{"compound": "4H-SiC", "system": "Sc replacing Si next to Ti replacing Si (Sc_Si–Ti_Si), 4H polytype, charge 0, spin 1/2, on the quasi-cubic site of Si and the quasi-cubic site of Si, about C1 symmetry, nucleus: Si with 4 C at 1.87 to 1.88 Å, 1.87 Å from the atom with the most spin", "method": "HSE06", "remark": "the isotropic part lacks core polarization", "isotropic hyperfine constant a(²⁹Si) [MHz]": 29.3, "anisotropic HF interaction constant b for ²⁹Si (defined by A∥ = a + 2b) [MHz]": 0.75}